crystal; method; remark; D_0 [eV]
gas-phase dissociation InH(OMe)2 → InH(OMe) + OCH3; CCSD(T)//ωB97X-D3(BJ); not checked against measurements; 3.23
the gas-phase dissociation GeCpCl3 → GeCpCl2 + Cl; PBE0-D3(BJ)//ωB97X-D3(BJ); not checked against measurements; 3.86